compound & space group & system & method & remark & formation energy [eV] \\
\hline
TaMo3Se7Te & Cm & neutral Vac_{Mo} defect (next to 5 Se and 1 Te), 24-atom cell, μi = μi(pure element) & SevenNet-0 (machine-learned potential) & doubtful: it includes the strain energy of another functional's geometry & 3.3 \\
AgAl5 & P3m1 & neutral Al_{i} defect, Al-rich environment, 48 atoms per supercell & HSE06 & doubtful: it includes the strain energy of another functional's geometry & 2.5 \\
La2CN3Cl & Cmmm & neutral C_{i} defect, 28-atom cell, μi = μi(pure element) & LDA & doubtful: it includes the strain energy of another functional's geometry & 2.1 \\
ordered Hf1.5Zr0.5N & P-3m1 & neutral Zr_{i} defect, 36-atom cell, μi = μi(pure element) & HSE06 & doubtful: it includes the strain energy of another functional's geometry & 6.6 \\